Calculated properties

* orthorhombic PtSi$_{2}$ [#58], spin-orbit: if heavy: Eliashberg theory (on r2SCAN's linear response, with PBEsol's spin-orbit correction) superconducting temperature by isotropic Eliashberg theory 0.4 K, superconducting temperature by anisotropic Eliashberg theory in r2SCAN, with any correction for spin-orbit coupling 0.5 K, electron-phonon coupling λ 0.41, logarithmic mean energy of the phonons that couple in r2SCAN, with any correction for spin-orbit coupling 17.8 meV, Sommerfeld coefficient γ in r2SCAN, with any correction for spin-orbit coupling 3.36 mJ/(mol K²), London penetration depth without defects in r2SCAN, with any correction for spin-orbit coupling 62 nm
* hexagonal AlSnSr [#194]: isotropic Eliashberg theory in r2SCAN superconducting temperature by isotropic Eliashberg theory 0.0 K
* Sc3AlO [Pm-3m], spin-orbit: if heavy: isotropic Eliashberg theory in r2SCAN superconducting temperature by isotropic Eliashberg theory 0.5 K
* orthorhombic Ba$_{2}$Bi$_{2}$Pb [#71], spin-orbit: if heavy: Eliashberg theory (on r2SCAN's linear response, with PBEsol's spin-orbit correction) superconducting temperature by isotropic Eliashberg theory 1.5 K, superconducting temperature by anisotropic Eliashberg theory in r2SCAN, with any correction for spin-orbit coupling 1.5 K, electron-phonon coupling λ 0.68, logarithmic mean energy of the phonons that couple in r2SCAN, with any correction for spin-orbit coupling 5.6 meV, Sommerfeld coefficient γ in r2SCAN, with any correction for spin-orbit coupling 8.00 mJ/(mol K²), London penetration depth without defects in r2SCAN, with any correction for spin-orbit coupling 94 nm
* orthorhombic GeOZr$_{3}$ [#63]: isotropic Eliashberg theory in r2SCAN superconducting temperature by isotropic Eliashberg theory 0.1 K
* cubic AlIrNb$_{6}$ [#200]: isotropic Eliashberg theory in r2SCAN superconducting temperature by isotropic Eliashberg theory 4.4 K
* BaAl2Ge2 [I4/mmm]: isotropic Eliashberg theory in r2SCAN superconducting temperature by isotropic Eliashberg theory 0.0 K
* cubic InNb$_{6}$Si [#210]: isotropic Eliashberg theory in r2SCAN superconducting temperature by isotropic Eliashberg theory 21.9 K
* tetragonal N$_{4}$NbTi$_{3}$ [#139]: isotropic Eliashberg theory in PBEsol superconducting temperature by isotropic Eliashberg theory 17.7 K
* orthorhombic Ge$_{2}$Pb$_{2}$Tm$_{5}$ [#64]: isotropic Eliashberg theory in r2SCAN superconducting temperature by isotropic Eliashberg theory 0.0 K
* rock-salt ScSe [Fm-3m], spin-orbit: if heavy: isotropic Eliashberg theory in r2SCAN superconducting temperature by isotropic Eliashberg theory 10.1 K
* monoclinic Mo$_{2}$V$_{3}$W$_{6}$ [#12]: isotropic Eliashberg theory in r2SCAN superconducting temperature by isotropic Eliashberg theory 0.0 K
* rhombohedral C$_{4}$W$_{9}$ [#155]: isotropic Eliashberg theory in r2SCAN superconducting temperature by isotropic Eliashberg theory 3.3 K
* tetragonal Si$_{3}$Y [#139]: isotropic Eliashberg theory in r2SCAN superconducting temperature by isotropic Eliashberg theory 3.6 K
* rhombohedral BLi$_{3}$O [#166], spin-orbit: if heavy: isotropic Eliashberg theory in r2SCAN superconducting temperature by isotropic Eliashberg theory 4.7 K
* hexagonal Al$_{4}$Ba$_{4}$Ge$_{3}$Si [#187], spin-orbit: if heavy: isotropic Eliashberg theory in r2SCAN superconducting temperature by isotropic Eliashberg theory 9.5 K
* orthorhombic Si$_{2}$V$_{5}$W [#31]: isotropic Eliashberg theory in r2SCAN superconducting temperature by isotropic Eliashberg theory 28.0 K
* tetragonal Nb$_{4}$TiW$_{2}$Zn [#99], spin-orbit: if heavy: Eliashberg theory (on r2SCAN's linear response, with PBEsol's spin-orbit correction) superconducting temperature by isotropic Eliashberg theory 4.3 K, superconducting temperature by anisotropic Eliashberg theory in r2SCAN, with any correction for spin-orbit coupling 4.6 K, electron-phonon coupling λ 0.72, logarithmic mean energy of the phonons that couple in r2SCAN, with any correction for spin-orbit coupling 14.4 meV, Sommerfeld coefficient γ in r2SCAN, with any correction for spin-orbit coupling 29.92 mJ/(mol K²), London penetration depth without defects in r2SCAN, with any correction for spin-orbit coupling 55 nm
* trigonal Ge$_{2}$N$_{5}$Ti$_{2}$ [#164]: isotropic Eliashberg theory in r2SCAN superconducting temperature by isotropic Eliashberg theory 6.1 K
* PdV2Se6 [C2/m]: isotropic Eliashberg theory in r2SCAN superconducting temperature by isotropic Eliashberg theory 2.0 K
* orthorhombic B$_{10}$C$_{2}$LiMg$_{5}$ [#38], spin-orbit: if heavy: isotropic Eliashberg theory in r2SCAN superconducting temperature by isotropic Eliashberg theory 1.1 K
* cubic CV, spin-orbit: if heavy: isotropic Eliashberg theory in r2SCAN superconducting temperature by isotropic Eliashberg theory 18.1 K; vs observed: superconducting temperature = 3.2 K (NaCl type, after C+ ion implantation)
* hexagonal BaMgZn$_{4}$ [#191], spin-orbit: if heavy: isotropic Eliashberg theory in r2SCAN superconducting temperature by isotropic Eliashberg theory 0.4 K
* rhombohedral B$_{6}$C$_{6}$LiMgNa$_{2}$ [#146]: isotropic Eliashberg theory in r2SCAN superconducting temperature by isotropic Eliashberg theory 35.3 K
* monoclinic Hf$_{5}$N$_{6}$Nb [#12]: isotropic Eliashberg theory in r2SCAN superconducting temperature by isotropic Eliashberg theory 12.7 K
* rhombohedral B$_{4}$Mg$_{3}$O [#166]: isotropic Eliashberg theory in r2SCAN superconducting temperature by isotropic Eliashberg theory 14.7 K
* rhombohedral SbSe$_{3}$Sn [#160]: isotropic Eliashberg theory in PBEsol superconducting temperature by isotropic Eliashberg theory 6.1 K
* rhombohedral As$_{6}$Sn$_{7}$Te [#148], spin-orbit: if heavy: Eliashberg theory (on r2SCAN's linear response, with PBEsol's spin-orbit correction) superconducting temperature by isotropic Eliashberg theory 4.3 K, superconducting temperature by anisotropic Eliashberg theory in r2SCAN, with any correction for spin-orbit coupling 4.3 K, electron-phonon coupling λ 0.77, logarithmic mean energy of the phonons that couple in r2SCAN, with any correction for spin-orbit coupling 11.4 meV, Sommerfeld coefficient γ in r2SCAN, with any correction for spin-orbit coupling 21.54 mJ/(mol K²), London penetration depth without defects in r2SCAN, with any correction for spin-orbit coupling 34 nm
* Zn3GaAl5 [P3m1]: isotropic Eliashberg theory in r2SCAN superconducting temperature by isotropic Eliashberg theory 0.9 K
* orthorhombic Al$_{4}$Au$_{4}$Ba$_{3}$ [#71], spin-orbit: if heavy: Eliashberg theory (on r2SCAN's linear response, with PBEsol's spin-orbit correction) superconducting temperature by isotropic Eliashberg theory 1.7 K, superconducting temperature by anisotropic Eliashberg theory in r2SCAN, with any correction for spin-orbit coupling 1.9 K, electron-phonon coupling λ 0.66, logarithmic mean energy of the phonons that couple in r2SCAN, with any correction for spin-orbit coupling 8.0 meV, Sommerfeld coefficient γ in r2SCAN, with any correction for spin-orbit coupling 25.08 mJ/(mol K²), London penetration depth without defects in r2SCAN, with any correction for spin-orbit coupling 82 nm
* hexagonal SiTaTc [#189], spin-orbit: if heavy: Eliashberg theory (on r2SCAN's linear response, with PBEsol's spin-orbit correction) superconducting temperature by isotropic Eliashberg theory 15.8 K, superconducting temperature by anisotropic Eliashberg theory in r2SCAN, with any correction for spin-orbit coupling 18.2 K, electron-phonon coupling λ 1.17, logarithmic mean energy of the phonons that couple in r2SCAN, with any correction for spin-orbit coupling 17.7 meV, Sommerfeld coefficient γ in r2SCAN, with any correction for spin-orbit coupling 12.93 mJ/(mol K²), London penetration depth without defects in r2SCAN, with any correction for spin-orbit coupling 108 nm
* cubic N$_{3}$OTi$_{3}$ [#217]: isotropic Eliashberg theory in r2SCAN superconducting temperature by isotropic Eliashberg theory 4.1 K